DFT results

PBEsol run on Si3GeN4SeO [P1], +1.5% biaxial strain in the (100) plane (remark: doubtful: the cell isn't fully relaxed) finished: hole eff. mass (directional harmonic avg.) = 3.307 m_e, energy relative to the unstrained structure = 5.743 meV per atom, average in-plane normal stress (+ tensile, − compressive) = 4.613 GPa
r²SCAN run on ordered Mg0.75Cd0.25O [Pm-3m, cubic], -0.5% (111) biaxial strain (remark: doubtful) finished: hole eff. mass (directional harmonic avg.) = 0.728 m_e